## Ga3PtRu2 (P4/mmm, no. 123), (1 1 0)-oriented surface, 8.6 Å film
v2-sregTM results
DOS within ~0.2 eV of E_F: 0.723 states/eV per atom

## Al3BaZn (I4mm, no. 107), neutral V_Al defect (4-fold site), 45-atom cell, from the pure elements
PBEsol results
formation enthalpy: 1.5 eV

## AgFeO8S2 (C2/m, no. 12)
PBEsol results
remark: not the ground state
maximum spin magnetic moment on a single atom: 3.890 μ_B

## GaLaMgPd2 (I-4m2, no. 119)
r²SCAN+SOC results
DOS within ~0.4 eV of E_F: 0.558 states/eV per atom